Within r2SCAN, Cr4Ga17Ge4 (space group I4/m) is found to have a largest atomic moment of 2.37 μB, a magnetisation of 0.00 T, a size of the spin polarisation at Fermi level of 0.00 % and a lead of parallel spins over the best other order of -137.8 meV per magnetic atom.
Within r²SCAN+rVV10, Al2MoTe4 (space group R-3m) is found to have a formation energy of -0.25 eV per atom.
FeO4Sb (space group I41md) was studied in r²SCAN+U, where its lead of the lowest order, collinear or not, over parallel spins equals 102 meV per magnetic atom.
Within r2SCAN, B3Ni5 (space group Cmcm) is found to have a magnetic moment of 0.00 μB per atom.
CaSn(CO3)2 (space group P21) was studied in r2SCAN, where its magnetic moment equals 0.00 μB per atom.
Within r2SCAN, LaZnO2 (space group P-1) is found to have a formation energy of -2.57 eV per atom.
Within r2SCAN, KN5Nb2Sn (space group Pnma) (no spin) is found to have a density of 4.80 g/cm³ and a cohesive energy of 5.24 eV/atom.
C3Sr2 (space group C2/m) was studied in r2SCAN, where its density equals 4.03 g/cm³ and its cohesive energy equals 5.46 eV/atom.
Mn2PRu (space group P4/mmm) was studied in r2SCAN, where its density equals 7.79 g/cm³, its energy above competing phases equals 253 meV/atom, its cohesive energy equals 4.30 eV/atom and its states at Fermi level equals 0.56 per eV per atom.
Be4N2Se (space group Fd-3m) was studied in r2SCAN, where its magnetic moment equals 0.00 μB per atom.
AlBiPtSe4 (space group C2/m) was studied in r²SCAN+rVV10, where its formation energy equals -0.52 eV per atom.
Within a photovoltaic cell's simulation (drift-diffusion, with HSE06's gap and AMSET on r²SCAN's bands), Cu2GeMgSe4 (space group Pmn21) (light: sun, lifetime: 1, gap: HSE06, bands: semilocal) is found to have a cell efficiency in sunlight of 17.6 %, an open-circuit voltage in sunlight of 0.74 V, a short-circuit current per watt in sunlight of 304 mA/W and a fill factor in sunlight of 78 %.
Bi2WTe5 (space group P-1) was studied in r²SCAN+rVV10, where its density equals 7.66 g/cm³, its energy above competing phases equals 45 meV/atom, its cohesive energy equals 3.42 eV/atom and its states at Fermi level equals 0.12 per eV per atom.
Within r2SCAN, NbFeGe (space group P4/nmm) is found to have a shear modulus of 78 GPa and a Young's modulus of 205 GPa.
Ni2CrGeO6 (space group P1) was studied in r²SCAN+U, where its largest atomic moment equals 1.75 μB, its magnetisation equals 0.00 T and its lead of parallel spins over the best other order equals -19 meV per magnetic atom.
Within r2SCAN, C9Sr8Ti8 (space group P4/nmm) (remark: the magnetic order is undecided) is found to have a largest atomic moment of 0.07 μB, a magnetisation of 0.02 T and a size of the spin polarisation at Fermi level of 11 %.
CrO7SiTe (space group P1) was studied in r²SCAN+rVV10 (remark: the magnetic order is undecided), where its magnetic moment equals 0.20 μB per atom.
Ni5Si (space group Cmmm) was studied in r²SCAN+DMFT at 600 K with a fixed double counting, paramagnetic, where its paramagnet's gap by DMFT equals 0.0 eV, its largest instantaneous local moment along one axis by DMFT equals 0.99 μB and its paramagnet's largest lasting local moment along one axis by DMFT equals 0.13 μB.
Fe2P3O10Cl (space group Pc) was studied in r2SCAN, where its largest atomic moment equals 3.88 μB, its magnetisation equals 0.00 T and its lead of parallel spins over the best other order equals -27 meV per magnetic atom.
Within r2SCAN, the (3-1-21) surface of AlBe3Ni8Si4 (space group R3) (no spin) is found to have a surface energy of 2.26 J/m².
Within r2SCAN, hexagonal MnSb is found to have a density of 6.79 g/cm³, an energy above competing phases of -22 meV/atom, a cohesive energy of 3.12 eV/atom and a states at Fermi level of 0.41 per eV per atom. Measurements on it find a density of 6.9 g/cm³ (hexagonal, 298 K).
Within r2SCAN, the (201) surface of MoSi2O7 (space group C2) is found to have a surface energy of 0.99 J/m².
Ca4MgPdSi2 (space group I4/mcm) was studied in r2SCAN, where its magnetic moment equals 0.00 μB per atom.
Within r²SCAN+rVV10, Sn6Sr (space group R-3m) is found to have a magnetic moment of 0.00 μB per atom.